First-principles data

InSnBi [P6₃/mmc, hexagonal] was studied in r2SCAN+rVV10, where its bulk modulus K equals 52 GPa.